DFT results

| Compound | Symmetry | System | Functional | Result |
|---|---|---|---|---|
| trigonal ordered Mg$_{0.5}$Zn$_{0.5}$O | P3m1, trigonal | (2+2) SL | PET-MAD-S 1.6 (machine-learned potential) | Tr(κ$_{L}$)/3 at 300 K 33.49 W/m·K; κ$_{L}$ (⊥ c, 300 K) 40.45 W/m·K; c-axis phonon thermal conductivity κ$_{ph}$ at T = 300 K 19.58 W/m·K; mean phonon thermal conductivity κ$_{ph}$ at 300 K, excluding phonon-isotope scattering 36.18 W/m·K |
| tetragonal In$_{2}$PBi | I-42d, tetragonal | - | r2SCAN | cell volume per atom 31.4 A^3/atom |